Computed values

Crystal; Symmetry; Functional; Compression modulus [GPa]
PbY4Ni3O14; R-3m, No. 166; r2SCAN+U; 193
Ba2Ge4Te3Se7; F-43m, No. 216; r2SCAN+rVV10; 29
HfMoTc2; Fm-3m, No. 225; r2SCAN; 247
K2Sn2O3; Pmmn; r2SCAN+rVV10; 31
TiP; P63/mmc, No. 194; PBEsol; 151
Ni3PtZn4; Pmmm, No. 47; r2SCAN; 175
Cu9Zn7Ga2; P-31m, No. 162; r2SCAN; 135
RhSbSe; Pbca, No. 61; r2SCAN; 122